{"compound": "RbSiH3", "space_group": "P21/m", "system": "(010) surface, 13.4 Å film", "method": "r2SCAN", "surface energy per unit area [J/m^2]": 0.16}
{"compound": "δ-Pd2Al3", "system": "tantalum substitutional on aluminum (6-fold site), 1 in 27", "method": "PBEsol", "D(E) averaged from about 0.4 eV below to about 0.4 eV above E_F [states/eV per atom]": 0.260}
{"compound": "In7 Ni3", "space_group": "No. 229", "method": "r2SCAN", "unit cell dimension a [Å]": 9.187, "measured": "a = 9.18 Å (γ brass with voids, composition uncertain, 70-72 at.% In)"}
{"compound": "B2 Cd3 O6", "space_group": "No. 2", "system": "neutral oxygen-site vacancy (site 3 of 6), 44-atom cell, from the pure elements", "method": "r²SCAN+D3(BJ)-ATM", "remark": "doubtful: it includes the strain energy of another functional's geometry", "formation energy [eV]": 5.21}
{"compound": "Nb5 Pd1 Ta2", "space_group": "No. 139", "method": "PET-MAD-S 1.6 (machine-learned potential)", "average volume per atom [Å³ per atom]": 17.6}
{"compound": "Ir1 Mg2 Nb1", "space_group": "No. 216", "method": "PBEsol", "ν_VRH": 0.301, "longitudinal wave velocity of the polycrystalline aggregate [km/s]": 5.222, "speed of sound (shear waves, polycrystal) [km/s]": 2.784, "Debye temperature from elastic wave velocities [K]": 366.4}
{"compound": "Pd2 Ti1 Zn3", "space_group": "No. 99", "system": "lithium substitutional on zinc (next to 5 Pd, 1 Ti and 8 Zn), 1 in 12", "method": "HISS", "D(E) averaged from about 0.4 eV below to about 0.4 eV above E_F [states/eV per atom]": 0.286, "DOS spin polarization near E_F [%]": 3.08, "largest local spin magnetic moment μ_spin [Bohr magnetons]": 1.111}
{"compound": "Ga5 Mn6", "space_group": "No. 194", "system": "neutral gallium-site vacancy (next to 2 Ga and 6 Mn), 44-atom cell", "method": "PBEsol+DMFT", "largest local d moment surviving at long times in the paramagnet [Bohr magnetons]": 3.252, "largest instantaneous d-shell moment m_inst [Bohr magnetons]": 3.473}
{"compound": "Ir4CoAl5", "space_group": "P4/mmm", "system": "(110) surface, 4.2 Å film", "method": "PBEsol", "workfunction [eV]": 4.97}
{"compound": "Co5 Ir1", "space_group": "No. 8", "system": "neutral iridium-on-cobalt antisite defect (site 4 of 5), 36-atom cell", "method": "PBEsol", "D(E) averaged from about 0.4 eV below to about 0.4 eV above E_F [states/eV per atom]": 1.149, "DOS spin polarization near E_F [%]": -14.20, "total magnetic moment per cell [Bohr magnetons]": 46.35, "largest local spin magnetic moment μ_spin [Bohr magnetons]": 1.780}
{"compound": "VWGeSi3", "space_group": "Amm2", "system": "Mo substituting for W, 1 in 6", "method": "r2SCAN", "unit cell dimension a [Å]": 4.521, "length of lattice vector b [Å]": 4.536, "c-axis lattice parameter [Å]": 7.884, "mean dopant-site bond length (CN = 10) [Å]": 2.613, "relative change in volume per atom [%]": -0.040}
{"compound": "Ag3ZnIn3", "space_group": "P63/mmc", "method": "MS0", "D(E) averaged from about 0.4 eV below to about 0.4 eV above E_F [states/eV per atom]": 0.310}
{"compound": "K3TcC4N4O2", "space_group": "P-1", "system": "neutral K vacancy (6-fold site), 28-atom cell", "method": "r2SCAN", "total magnetic moment per cell [Bohr magnetons]": 1, "largest local spin magnetic moment μ_spin [Bohr magnetons]": 0.283}
{"compound": "As1 Sn3 Te2", "space_group": "No. 12", "method": "HISS+SOC", "D(E) averaged from about 0.2 eV below to about 0.2 eV above E_F [states/eV per atom]": 0.390}
{"compound": "Ba1 Bi1 Cu1", "space_group": "No. 187", "system": "silver substitutional on copper, 1 in 8", "method": "HSE06", "D(E) averaged from about 0.4 eV below to about 0.4 eV above E_F [states/eV per atom]": 0.094}
{"compound": "O1 Ti3 Zn2", "space_group": "No. 213", "system": "(001) surface, 5.1 Å film", "method": "HISS", "D(E) averaged from about 0.2 eV below to about 0.2 eV above E_F [states/eV per atom]": 0.385}
{"compound": "Fe4 Mg1 Ti1", "space_group": "No. 216", "system": "niobium substitutional on titanium, 1 in 4", "method": "PBEsol", "remark": "doubtful", "D(E) averaged from about 0.4 eV below to about 0.4 eV above E_F [states/eV per atom]": 0.789, "DOS spin polarization near E_F [%]": 4.82, "total magnetic moment per cell [Bohr magnetons]": 21.31, "largest local spin magnetic moment μ_spin [Bohr magnetons]": 1.605}
{"compound": "Ge4 S3 Sn1 Te2", "space_group": "No. 160", "system": "(11-20) surface, 8.1 Å film", "method": "r2SCAN", "ionisation energy [eV]": 4.92}
{"compound": "MgPtPd4", "space_group": "Cmmm", "system": "(100) surface, 5.9 Å film", "method": "PBEsol", "D(E) averaged from about 0.2 eV below to about 0.2 eV above E_F [states/eV per atom]": 1.214}
{"compound": "fergusonite LaNbO4", "space_group": "C2/c", "system": "Ir substituting for Nb, 1 in 4", "method": "r2SCAN", "remark": "doubtful: the result may have an error that comes from the set-up or the analysis", "largest local spin magnetic moment μ_spin [Bohr magnetons]": 0.925}
{"compound": "La2 N2 Pt1", "space_group": "No. 69", "method": "WC", "D(E) averaged from about 0.4 eV below to about 0.4 eV above E_F [states/eV per atom]": 0.204}
{"compound": "Z-phase TaCrN", "space_group": "No. 129", "method": "r2SCAN", "D(E) averaged from about 0.4 eV below to about 0.4 eV above E_F [states/eV per atom]": 0.343, "arithmetic mean of the Voigt and Reuss shear moduli [GPa]": 192.7, "polycrystalline Young's modulus (Hill) [GPa]": 481.3, "elastic stiffness constant C11 [GPa]": 633.8, "elastic stiffness constant C12 [GPa]": 252.5, "elastic stiffness constant C13 [GPa]": 152.8}
{"compound": "La1 Mg2 Sn2 Zn2", "space_group": "No. 166", "system": "(11-20) surface, 7.0 Å film", "method": "r²SCAN+SOC", "remark": "doubtful: it includes the strain energy of another functional's geometry", "surface energy per unit area [J/m^2]": 0.67}
{"compound": "ZrAgAl", "space_group": "Cmcm", "system": "(100) surface, 9.3 Å film", "method": "HSE06", "calculated bandgap energy [eV]": 0.00}
{"compound": "Ag1 Cl6 K1 Os1", "space_group": "No. 149", "system": "iodine substitutional on chlorine, 1 in 18", "method": "r²SCAN+rVV10", "calculated widest band gap in the vicinity of the Fermi level [eV]": 1.412, "calculated energy gap between occupied and unoccupied states [eV]": 0.287}
{"compound": "Al5 Co2 Hf1", "space_group": "No. 139", "method": "PET-OMat-S (machine-learned potential)", "lowest optical phonon frequency at Γ (imaginary shown as negative) [1/cm]": 130.7}
{"compound": "Al2 Ga2 P3 Sb1", "space_group": "No. 6", "system": "tellurium substitutional on antimony, 1 in 4", "method": "WC", "remark": "doubtful: it includes the strain energy of another functional's geometry", "substitutional energy [eV]": 0.34}
{"compound": "SrSiV2O8", "space_group": "P-3", "system": "(10-10) surface, 9.2 Å film", "method": "WC", "ionisation energy [eV]": 8.17}
{"compound": "Ga1 Mg2", "space_group": "No. 155", "system": "(10-10) surface, 4.6 Å film", "method": "PBEsol", "workfunction [eV]": 3.82}
{"compound": "Ga1 In4 Sc5", "space_group": "No. 123", "system": "(101) surface, 9.4 Å film", "method": "MS1", "remark": "doubtful: it includes the strain energy of another functional's geometry", "surface energy per unit area [J/m^2]": 1.36}
{"compound": "Sc5AlN6", "space_group": "Cmmm", "system": "neutral Li interstitial, 24-atom cell, from the pure elements", "method": "SevenNet-l3i5 (machine-learned potential)", "formation energy [eV]": 2.40}
{"compound": "lead hafnate", "space_group": "No. 11", "system": "antimony substitutional on lead, 12.5% Sb", "method": "r2SCAN", "unit cell dimension a [Å]": 5.363, "length of lattice vector b [Å]": 3.413, "c-axis lattice parameter [Å]": 8.227, "mean dopant-site bond length (CN = 4) [Å]": 2.099, "relative change in volume per atom [%]": -1.591}